{"compound": "orthorhombic zinc tin nitride ZnSnN2", "space_group": "Pca21, orthorhombic", "system": "(100) slab, film thickness 8.9 Å", "method": "r2SCAN", "ionization energy [eV]": 5.17}
{"compound": "orthorhombic ordered Ta0.25Nb0.75N", "space_group": "Imm2, orthorhombic", "method": "r2SCAN", "a [Å]": 2.964, "lattice constant b [Å]": 11.18, "unit-cell parameter c [Å]": 5.138}
{"compound": "H2MgO2", "system": "sheet", "method": "r2SCAN", "ionization energy [eV]": 4.75}
{"compound": "Ga3PAsSb", "space_group": "Cm", "system": "(010) surface, 8.2 Å film", "method": "r2SCAN+D3(BJ)", "remark": "doubtful: it includes the strain energy of another functional's geometry", "surface formation energy [J/m2]": 0.78}
{"compound": "rhombohedral SnGeSSe", "space_group": "R3m, rhombohedral", "system": "(11-20) slab, film thickness 8.0 Å", "method": "PBEsol", "ionization energy [eV]": 4.72}
{"compound": "trigonal manganese zinc selenide MnZnSe2", "space_group": "P-3m1, trigonal", "system": "(10-10) slab, film thickness 13.0 Å", "method": "LDA", "average DOS within approximately ±0.2 eV of the Fermi level [states/eV per atom]": 0.236, "spin polarization P close to the Fermi level [%]": -6.22, "largest local spin magnetic moment μ_spin [Bohr magnetons]": 4.538}
{"compound": "HfTiO4", "space_group": "I41md", "method": "CHGNet 0.3.0 (machine-learned potential)", "V/N [A^3/atom]": 11.7}
{"compound": "geversite (PtSb2)", "system": "Bi_Sb, dopant: Bi, 6.25%", "method": "PBE", "average DOS within approximately ±0.4 eV of the Fermi level [states/eV per atom]": 0.214}
{"compound": "tetragonal perovskite NaTaO3", "system": "H_i[0], simulation box of 30 atoms", "method": "LDA", "maximum host-atom displacement [Å]": 0.520}
{"compound": "Sb2Se3", "system": "Sn_Sb in a sheet, 1 in every 14 substituted", "method": "PBEsol", "remark": "doubtful: the moment doesn't fit the electron count, so bands are partly filled on this k-mesh", "computed electronic gap between occupied and empty levels [eV]": 0.000, "computed largest gap near EF [eV]": 0.204}
{"compound": "Ti2C", "space_group": "Fd-3m", "system": "(001) surface, 8.6 Å film", "method": "PBEsol", "workfunction [eV]": 3.87}
{"compound": "rhombohedral Ga2Al2As3Sb", "space_group": "R3m, rhombohedral", "system": "Vac_As[0] (site 3 of 3), simulation box of 32 atoms", "method": "PBE", "mean radial shift ⟨Δr⟩ of the defect's first neighbours (negative if inward) [Å]": -0.182, "maximum host-atom displacement [Å]": 0.580}
{"compound": "rhombohedral BiSbTe3", "space_group": "R3m, rhombohedral", "system": "two-dimensional structure, 2-layer", "method": "HSE06+D3(BJ)", "remark": "doubtful", "ionization energy [eV]": 5.11}
{"compound": "tetragonal Hf2SnSiO8", "space_group": "I-4m2, tetragonal", "method": "PBEsol", "a [Å]": 6.681, "unit-cell parameter c [Å]": 6.361, "volumetric mass density [g/cc]": 7.390, "mean nearest-neighbour distance [Å]": 1.839, "mean separation ⟨d⟩ between silicon and its 4 closest neighbors [Å]": 1.653}
{"compound": "alpha-GeS", "method": "GLLB-SC", "computed bandgap [eV]": 1.89, "lab value": "band gap = 1.6 eV"}
{"compound": "hexagonal vanadium nitride VN", "space_group": "P63/mmc, hexagonal", "system": "(11-20) slab, film thickness 6.9 Å", "method": "PBE", "average DOS within approximately ±0.2 eV of the Fermi level [states/eV per atom]": 0.697}
{"compound": "hexagonal niobium tungsten sulfide NbWS4", "space_group": "P-6m2, hexagonal", "system": "Cl_S (next to 3 W), 1 in every 16 substituted", "method": "r2SCAN", "average DOS within approximately ±0.4 eV of the Fermi level [states/eV per atom]": 0.368}
{"compound": "antifluorite Na2S", "system": "(110) slab, film thickness 7.0 Å", "method": "HSE06@PBE", "computed smallest direct gap [eV]": 3.075}
{"compound": "tetragonal ordered ZnTe0.5S0.5", "space_group": "P-4m2, tetragonal", "method": "MACE-MPA-0+D3(BJ) (machine-learned potential)", "V/N [A^3/atom]": 23.8}
{"compound": "triclinic ordered WSe1.25Te0.75", "space_group": "P1, triclinic", "system": "Se_W[0] (site 3 of 4), simulation box of 24 atoms", "method": "LDA", "computed electronic gap between occupied and empty levels [eV]": 0.000}
{"compound": "naquite (FeSi)", "system": "(001) slab, film thickness 6.6 Å", "method": "r2SCAN", "remark": "doubtful", "mean nearest-neighbour distance [Å]": 2.285, "vertical distance between the film's topmost and bottommost nuclei [Å]": 5.153, "smallest interatomic separation [Å]": 2.266}
{"compound": "monoclinic HfTiGe2Si2", "space_group": "C2, monoclinic", "system": "(100) slab, film thickness 6.6 Å", "method": "PBEsol", "remark": "doubtful: it includes the strain energy of another functional's geometry", "surface formation energy [J/m2]": 1.82}
{"compound": "CoAgCu", "space_group": "I4mm", "system": "(110) surface, 3.7 Å film", "method": "LDA", "magnetization M [μ_B/atom]": 0.59}
{"compound": "orthorhombic ordered Ta0.5Nb0.5N", "space_group": "Imm2, orthorhombic", "method": "PBEsol", "V/N [A^3/atom]": 10.6}
{"compound": "anatase HfO2", "space_group": "I41/amd, tetragonal", "system": "(110) slab, film thickness 7.0 Å", "method": "LDA", "CBM depth below vacuum [eV]": 2.85, "lab value": "HfO2 (phase not stated): electron affinity = 2.5 eV"}
{"compound": "monoclinic SiS2", "space_group": "P21/c, monoclinic", "system": "two-dimensional structure, 1 ML", "method": "r2SCAN+rVV10", "directionally averaged hole effective mass (harmonic mean) [m0]": 1.506}
{"compound": "Ge2SSe", "space_group": "P21/m", "method": "rev-vdW-DF2", "formation energy per atom [eV atom⁻¹]": -0.32}
{"compound": "trigonal Mg3STe2", "space_group": "P3m1, trigonal", "system": "(11-20) slab, film thickness 8.7 Å", "method": "PBEsol", "surface formation energy [J/m2]": 0.34}
{"compound": "wurtzite AlSb", "space_group": "P63mc", "system": "(11-20) surface, 8.7 Å film", "method": "HSE06@PBE", "ionization energy [eV]": 5.34, "lab value": "AlSb (phase not stated): ionisation energy = 5.22 eV (photothreshold)"}
{"compound": "wurtzite CuCl", "space_group": "P63mc, hexagonal", "system": "(10-10) slab, film thickness 12.9 Å", "method": "PBE", "CBM depth below vacuum [eV]": 4.13}
{"compound": "CaFCl", "space_group": "P63/mmc", "system": "(11-20) surface, 3.9 Å film", "method": "HSE06@PBE", "computed smallest direct gap [eV]": 7.334}
{"compound": "cuprite Cu2O", "system": "(111) slab, film thickness 4.9 Å", "method": "PBEsol", "CBM depth below vacuum [eV]": 4.44, "lab value": "Cu2O (Pn-3m): electron affinity = 3.1 eV (approximate value)"}